First-principles data

formula & symmetry & case & method & remark & result \\
\hline
hydrogen-terminated silicon (100)-(2×1) with one hydrogen atom at each end of every dimer & - & band of the symmetric stretch of H bonded to two B (the higher in wavenumber of 2 such; one mode per cell) at the reacting site after the step Si-H* + B2H6 → Si-B2H5* + H2, lateral cell size 1.2 nm² & DFT (PBEsol) & the product may have lower forms & harmonic wavenumber 2128 cm-1 \\
inverse spinel Zn$_{2}$SnO$_{4}$ & P4$_{1}$22 & Sc$_{\mathrm{Zn}}$, lattice site of multiplicity 4 and Wyckoff letter a, bonded to 6 O, bond lengths averaging 2.13 Å & DD-RSH-CAM & - & distance from the Sc atom to its nearest neighbour, O (charge +1) 2.04 Å; displacement of the Sc atom from the lattice site (charge +1) 0.00 Å \\
MoCl$_{5}$ adsorbate on Si-terminated Mo$_{3}$Si(110) bearing 14.8 H atoms nm⁻² & - & simulation cell of 1.35 nm² in the surface plane & optB88-vdW//rev-vdW-DF2 & the same calculation in rev-vdW-DF2 missed its lab check on clean surfaces; the layer rearranges into a higher form than its reference, and a lower one may exist; it may split as it lands & change in adsorption energy from the clean surface (positive if weaker) 0.61 eV \\
amorphous Ga-Zn oxide (Ga:Zn = 2:1) & - & H atom (of a hydroxyl; nearest O at 1.005 and 1.60 Å; its O has Ga at 1.86 Å (which has 3 O), Zn at 2.05 Å (4 O)) at an O vacancy holding two H (charge +2; as one H on metal and a hydroxyl; the missing O was bonded to 2 Ga and 2 Zn; nearest metals Ga at 1.7 Å, Ga at 2.3 Å, Zn at 2.4 Å, Zn at 2.5 Å and Ga at 3.5 Å) & HSE06 on r2SCAN geometries & such values missed their lab check, which had only other elements; a learned potential made the glass & quadrupole coupling C_Q of ²H 0.179 MHz; field-gradient asymmetry η 0.12 \\
Ti2N & P42/mnm & Cr migration by the vacancy mechanism, on Ti's site, paired with a vacancy of Ti & optB86b-vdW on r2SCAN geometries & - & magnetic moment of Cr (at the transition state) 0.35 μB \\
Ti & P6$_{3}$/mmc & vacancy-mediated migration of Hf, substitutional on the Ti site, paired with V_Ti & r2SCAN meta-GGA & a structure wasn't relaxed in its final electronic state & magnetic moment of Hf (at the transition state) 0.01 μB; relaxation volume (at the transition state) -2.2 Å³; shortest Hf-Ti distance (at the transition state) 2.83 Å \\
alpha-Al$_{2}$O$_{3}$ & - & (Ca$_{\mathrm{Al}}$ + Zr$_{\mathrm{Al}}$) complex, charge -1, spin 1/2, about C3 symmetry, nucleus: O with 4 Al at 1.83 to 1.99 Å, 4.36 Å from the atom with the most spin, mean of 3 alike & HSE06 hybrid DFT & - & principal ¹⁷O hyperfine value (smallest in size) -1.11 MHz; principal ¹⁷O hyperfine value (middle in size) -1.15 MHz; principal ¹⁷O hyperfine value (largest in size) -1.81 MHz; core-polarization part of the isotropic ¹⁷O hyperfine coupling 0.06 MHz \\
O diffusion along the Σ5 (310)[001] symmetric tilt grain boundary in fcc Ag & - & - & DFT (PBEsol) & the same calculation in r2SCAN missed its lab check & energy of the substitutional O above the most stable state of O there 0.44 eV; energy of the interstitial O above the most stable state of O there 0.00 eV \\
α-quartz SiO2 & P3221 & Ga on Si's site next to interstitial Li, charge 0, atom: Li with 4 O at 1.91 to 2.00 Å and 1 Si at 2.61 Å, part of the defect & HSE06 ΔSCF on r2SCAN geometries & such values missed their lab check, which had only other elements & core-level Li 1s binding-energy shift (relative to interstitial Li at charge +1) -1.62 eV \\
aqueous Si–Ge oxidation reaction between H$_{2}$SO$_{5}$ and the SiH(OH)$_{2}$–GeH$_{3}$ molecular cluster model of SiGe & - & stepwise oxidation by 1 molar preassociated etchant with 3 added explicit waters & ωB97M-V/SMD//B3LYP-D4 & this method missed its lab check & electronic energy of the reactant complex relative to the separated reactants -43.6 kJ/mol; electronic energy of the first transition state relative to the separated reactants (Si-O forms and 2 H transfers) 14.2 kJ/mol; electronic energy of the first intermediate relative to the separated reactants (adduct) -20.3 kJ/mol; electronic energy of the second transition state relative to the separated reactants (H transfer) -7.6 kJ/mol; electronic energy of the second intermediate relative to the separated reactants (adduct) -9.4 kJ/mol; electronic energy of the third transition state relative to the separated reactants (Ge-O forms, Si-Ge breaks, O-O breaks and H transfer) 34.4 kJ/mol \\
4H-SiC & - & (O$_{\mathrm{C}}$ + S$_{\mathrm{C}}$) complex, 4H polytype, charge +1, spin 1/2, on the hexagonal site of C and the hexagonal site of C, about C1 symmetry, nucleus: Si with 1 O at 1.87 Å, 2 C at 1.88 to 1.89 Å, 1 Si at 2.39 Å and 1 S at 2.48 Å, 3.1 Å from the atom with the most spin & PBEsol on HSE06 geometries & probably depends on the cell's size; sensitive to the k-mesh; rough, as it's sensitive to the k-mesh; the isotropic part lacks core polarization & isotropic ²⁹Si hyperfine coupling a -34.9 MHz; axial ²⁹Si hyperfine coupling b (A∥ = a + 2b) -5.05 MHz \\
silicon nitride cluster model Si(OH)$_{3}$-NHSi(NH$_{2}$)$_{3}$ in the second intermediate state of its H$_{3}$PO$_{4}$-facilitated Si–N hydrolysis in water & - & 3 further explicit waters, etchant at 1 mol/L, associative path; at this point: adduct & B3LYP-D4/C-PCM & - & Si-N distance (bond to the leaving group) 1.753 Å \\
WN & Pm-3m & one O atom captured by the W monovacancy & RPBE on rescaled r2SCAN geometries & not checked against measurements; the lowest interstitial has a host atom off its site, which may take a high barrier to reach; in the undisturbed crystal it would dissolve less, bind to vacancies much more strongly and perhaps move faster & log10 of the vacancies per host atom needed to trap half of the O (100 °C) -33.4; log10 of the vacancies per host atom needed to trap half of the O (400 °C) -18.8; log10 of the vacancies per host atom needed to trap half of the O (800 °C) -12.0 \\
gaseous In(iPr-guan)2Cl & - & from the crystal with space group P21/c, 4 formula units per primitive cell, hypothetical packing copied from the Al analogue & rev-vdW-DF2 & - & dipole moment 5.50 D; mean In-Cl bond length 2.410 Å; mean In-N bond length 2.240 Å \\
bare Cu(111) & - & surface Cu atom (bonded to H and 9 Cu, and to B of the adsorbate; 0.1 Å above the adsorbate-free surface's top heavy atom) beside the adsorbed product of the step BH3 → BH2* + H*, coverage 1.14 per nm² & r2SCAN+rVV10 & the product may have lower forms & bond length Cu-H 1.72 Å; shortest bond length Cu-Cu 2.51 Å; longest bond length Cu-Cu 2.57 Å; bond length Cu-B (to the adsorbate) 2.01 Å \\
Cl on O's site in amorphous InGaZnO4 of low density (4.75 g/cm³) & - & at an O site originally bonded to Zn at 2.06 Å, In at 2.07 Å, In at 2.09 Å & r2SCAN meta-GGA & a learned potential made the glass; not checked against measurements; one site in one model; includes a lasting rearrangement of the glass & Fermi level, counted upwards from the conduction band minimum, at which the ion takes two electrons and parts into a neutral O vacancy and a distant ion (charge +1) -0.18 eV \\
nickel substituting for aluminum at the Σ5 (310)[001] symmetric tilt grain boundary in θ-CuAl$_{2}$ & - & A = 0.91 nm² per solute & r2SCAN meta-GGA & not checked against measurements & segregation energy from a substitutional site in bulk CuAl2 (negative if bound) (most stable site) -0.95 eV \\
interstitial O near the interfaces of the Si(001)/SiO$_{2}$/HfO$_{2}$ stack & - & 0.1 Å into the amorphous SiO2 from interface 2, the first interface of SiO2 with HfO2, bonded to 1 Hf + 1 O + 1 Si at charge 0, bonded to 1 Hf + 1 Si at charge -2 & HSE06 hybrid DFT & one site in one model; one charge is only metastable; its depth differs with its charge; this method missed its lab check; includes rebonding & mass-weighted displacement ΔQ between the charge states (0/-1) 5.8 amu^½ Å \\
monolayer NbOBr$_{2}$ in the NbOI$_{2}$ structure & - & +2% along the halogen-bridged axis, metal-oxygen chain axis held at its value, relaxed from the polar configuration & HSE06 on r2SCAN+rVV10 geometries & not checked against measurements & valence band maximum relative to the vacuum above (at X) -6.365 eV; conduction band minimum relative to the vacuum above (at Y) -4.618 eV \\
zincblende Al$_{0.75}$Sc$_{0.25}$N with 8.33% of the cations replaced by Be and 8.33% of the anions by O & - & 0 GPa, Al$_{32}$Sc$_{12}$Be$_{4}$N$_{44}$O$_{4}$ quasirandom supercell, single configuration & r2SCAN+rVV10 & - & mean Bader charge of Al 2.49 e; mean Bader charge of Sc 1.88 e; mean Bader charge of Be 1.74 e; mean Bader charge of N -2.33 e; mean Bader charge of O -1.60 e \\
amorphous Si$_{3}$N$_{4}$ substrate covered with NH$_{2}$ at 4.3 per nm² and NH at 4.3 per nm² & - & etch step (*N)2(*NH)SiF + HF(g) → (*N)(*NH)SiF2 + *NH (HF breaking the Si-N back bond (to *N)), Si center, neighbors before reaction F (1.61 Å), N (1.70 Å), N (1.78 Å) and N (1.82 Å), scission of the 1.78 Å bond, 1.16 nm² cell & RPBE//r2SCAN+rVV10 & not checked against measurements; a proton is already shared or passed in the adsorbed state; one patch of a glass that a learned potential made; one site of one small amorphous model; the surface is metastable, as it has a lower form & adsorption energy before reaction (negative if bound) -0.40 eV \\
NbSi$_{2}$ & P6$_{2}$22 & Ru$_{\mathrm{Si}}$ & r2SCAN meta-GGA & - & Bader charge of Ru -0.74 e; magnetic moment of Ru 0 μB; relaxation volume 3.6 Å³; shortest Ru-Si distance 2.53 Å; shortest Ru-Nb distance 2.67 Å \\
amorphous Ga-Zn oxide (Ga:Zn = 5:1) & - & O atom (bonded to 2 Ga and 1 Zn; 3.63 Å from the defect) at an O vacancy holding one H (charge +1; as H on metal; the missing O was bonded to 2 Ga and 1 Zn; nearest metals Ga at 1.7 Å, Zn at 2.0 Å, Ga at 2.5 Å, Ga at 2.8 Å and Ga at 3.2 Å) & r2SCAN meta-GGA & not checked against measurements; a learned potential made the glass; without the cell's charged background, about 0.2 eV higher per unit of positive charge; with the core hole its sign may differ & initial-state O 1s binding-energy shift (relative to its element's mean in the defect-free film) -0.38 eV; initial-state O 1s binding-energy shift (relative to the same atom without the defect) 0.12 eV \\
antipolar Pbca ZrO$_{2}$ co-doped with 3.12% Y on the cation sublattice and 1.56% H on the anion sublattice & - & 0 GPa, Zr$_{31}$YO$_{63}$H quasirandom supercell, single configuration & r2SCAN+rVV10 & - & volume per cation site 33.78 Å³ \\
single Ta adatom at a triangular-microfacet step edge (B step) on the (111) face of Ir & - & - & transition-state theory on r2SCAN+rVV10 & this method missed its lab check on barriers; the program warned about an electronic state & rate per path of descending the step by a hop (25 °C) 7.1e-06 s⁻¹; rate per path of descending the step by a hop (100 °C) 0.024 s⁻¹; rate per path of descending the step by a hop (250 °C) 260 s⁻¹; rate per path of descending the step by a hop (400 °C) 44000 s⁻¹ \\
reaction Rh(C2H4)2(acac)* → Rh(C2H4)(acac)* + C2H4* on Rh(211) precovered with 7.9 O per nm² & - & 1.78 nm² cell, acac: acetylacetonate & RPBE//rev-vdW-DF2 & the surface itself rearranges; DFT didn't follow the whole path; the reactant is unbound in this method, so this means little & activation barrier from the adsorbed reactant 1.96 eV \\
beta-Ga$_{2}$O$_{3}$ & C2/m & (C$_{\mathrm{O}}$ + Cl$_{\mathrm{O}}$) complex, charge 0, spin 1/2, on the O site with 3 Ga at a mean 1.91 Å and the O site with 4 Ga at a mean 2.01 Å, about Cs symmetry, nucleus: Ga with 4 O at 1.95 to 2.14 Å, 1 C at 1.97 Å and 1 Cl at 2.48 Å, 1.97 Å from the atom with the most spin, mean of 2 alike & r2SCAN on HSE06 geometries & this charge is never the stable one; the isotropic part lacks core polarization; in a test radical the isotropic part was over 25% off the all-electron value & isotropic ⁶⁹Ga hyperfine coupling a -94.5 MHz; axial ⁶⁹Ga hyperfine coupling b (A∥ = a + 2b) 4.44 MHz \\
rock salt-type GaN:Dy (4.17% of cations) & - & 0 GPa, Ga$_{46}$Dy$_{2}$N$_{48}$ quasirandom supercell, single configuration & DFT-LDA & the same calculation in r2SCAN+rVV10 missed its lab check & energy relative to the wurtzite phase 806.4 meV per formula unit \\
hydroxylated monoclinic ZrO$_{2}$ (-111) facet with 4.5 μ-OH groups per nm² & - & Si atom (bonded to 3 H and N; one of 2 alike) of intact adsorbed trisilylamine, at a coverage of 0.75/nm² & r2SCAN on r2SCAN+rVV10 geometries & - & Bader charge of Si (ground state) 2.75 e; Bader charge of Si (with the core hole, counting its charge) 2.04 e; adsorbate's gain of Bader electrons with the core hole (which overstates the charge transfer) 0.20; range of the initial-state Si 2p3/2 shifts over the like atoms (highest less lowest) 0.05 eV \\
(10-10) face of AlN with all outermost Al singly NH$_{2}$-terminated and all outermost N singly H-terminated & - & reaction N-AlH2(NMe3)* + NH3 → N-AlH(NH2)(NMe3)* + H2 (co-reactant's ligand exchange; following N-H* + AlH3(NMe3) → N-AlH2(NMe3)* + H2; the grafted Al is bonded to one N and two NH2 of the surface), periodic cell with a 0.93 nm² cross section & r2SCAN+rVV10 & - & highest occupied level of the slab (before the step, relative to vacuum) -4.68 eV; lowest unoccupied level of the slab (before the step, relative to vacuum) -0.62 eV \\
monoclinic HfO$_{2}$ & P2$_{1}$/c & (Mg$_{\mathrm{Hf}}$ + V$_{\mathrm{O}}$) complex, O site in a shell of 3 Hf, mean radius 2.08 Å, charge states +2 and +1 with net moments of 0 μB and 1 μB respectively & r2SCAN meta-GGA & one charge is never the lowest (negative U); one vibration describes it poorly; the host also self-traps holes; such barriers missed their lab check, and real ones can be far lower & classical capture barrier from the configuration-coordinate curves (hole capture at charge +1) 0.74 eV \\
lone Bi adatom at a step of Al(100) whose edge runs along a close-packed row & - & - & transition-state theory on PBEsol with r2SCAN+rVV10's prefactor & the same calculation in r2SCAN+rVV10 missed its lab check on barriers & rate per path of hopping along the step's foot (25 °C) 2.2e+06 s⁻¹; rate per path of hopping along the step's foot (100 °C) 3.4e+07 s⁻¹; rate per path of hopping along the step's foot (250 °C) 7.5e+08 s⁻¹; rate per path of hopping along the step's foot (400 °C) 4.1e+09 s⁻¹ \\